DFT results

Co4Cu3 (space group I4/mmm) by EAM (force field) => compression modulus 143 GPa
CsGeO6I (space group P312) by MACE-MPA-0 (machine-learned potential) => compression modulus 37 GPa
Cs2SiCl5Br (space group I4mm) by r2SCAN meta-GGA => compression modulus 12 GPa
Hf2TaMn3 (space group R-3m) by DFT (PBEsol) => compression modulus 192 GPa